Calculated properties

Compound  Case  Functional  Remark  Intrinsic coercive field from max. dE/dP along the path, forward switching [MV/cm]  Intrinsic coercive field from the maximum slope of the switching path, backward [MV/cm]
vacancy-compensated Zn-doped Pca2₁ ZrO2, Zn on 3.12% of cation sites and vacancies on 1.56% of O sites  ε = +2% (biaxial), (001) film, Zr31ZnO63 SQS supercell, uniform P reversal, oxygen moving across the cation planes via a Pbcm structure  DFT (PBEsol)  the same calculation in r2SCAN+rVV10 missed its lab check; real films switch at far lower fields  13.6  13.6